Simulation summary

HSE06 ΔSCF on r2SCAN+rVV10 geometries predicts that a surface Ga atom (bonded to 3 As, and to O of the adsorbate; 0.5 Å below the adsorbate-free surface's top heavy atom) beside intact adsorbed H2O on pristine GaAs (110) facet (adsorbate coverage of 0.74 per nm²) (remark: its lab check passed, but had no case like this) has a Ga 2p3/2 binding energy shift relative to the substrate peak of 0.22 eV.
r2SCAN ΔSCF on r2SCAN+rVV10 geometries predicts that a surface Ga atom (bonded to 3 O, and to Cl of the adsorbate; level with the adsorbate-free surface's top heavy atom) beside reacted Cl2 (split into Cl (on O) and Cl (on Ga)) on bare (010)-oriented β-Ga₂O₃ surface (adsorbate coverage of 0.73 per nm²) (remark: its lab check passed, but had no case like this; the surface is metastable, as it has a lower form; other products may be lower) has a Ga 2p3/2 binding energy shift relative to the substrate peak of 1.05 eV, a Ga 2p3/2 initial-state shift vs. the substrate line of 1.13 eV and a final-state component of the Ga 2p3/2 CLS (referenced to the substrate line) of -0.08 eV.
r2SCAN ΔSCF on r2SCAN+rVV10 geometries gives a surface Ga atom (bonded to 3 As, and to O of the adsorbate; 0.6 Å below the adsorbate-free surface's top heavy atom) beside intact adsorbed MoO2Cl2 on bare In0.5Ga0.5As(110) (coverage 0.69 per nm²) (remark: its lab check passed, but had no case like this; the alloy is an ordered stand-in) a Ga 2p3/2 binding energy shift relative to the substrate peak of -0.02 eV, a Ga 2p3/2 initial-state shift vs. the substrate line of -0.33 eV and a final-state component of the Ga 2p3/2 CLS (referenced to the substrate line) of 0.31 eV.
PBEsol ΔSCF on r2SCAN+rVV10 geometries predicts that a surface Ga atom (bonded to 3 N, and to N of the adsorbate; level with the adsorbate-free surface's top heavy atom; Ga-N 1.87 to 1.96 Å, Ga-adsorbate N 2.01 Å) beside intact adsorbed Ti(NMe2)4 on pristine GaN (101̄0) facet (adsorbate coverage of 1.01 per nm²) (remark: its lab check passed, but had no case like this; partly dissociated, with a bond stretched by over 18%) has a Ga 2p3/2 binding energy shift relative to the substrate peak of -0.09 eV.